Computed values

According to BEEF-vdW, CdHg5S4Se2 (space group P1) has a formation energy referenced to the C2 phases of Hg3S2Se and Cd3S2Se of 3.957 meV per atom.
At the LDA level, Cd2HgS2Se (space group P1, No. 1) (remark: doubtful: it includes the strain energy of another functional's geometry) shows a formation energy referenced to the C2 phases of Hg3S2Se and Cd3S2Se of 9.763 meV per atom.